Simulation summary

strontium metaphosphate (SrP2O6) [P2_1/c]
functional: r2SCAN meta-GGA
bulk modulus K: 52 GPa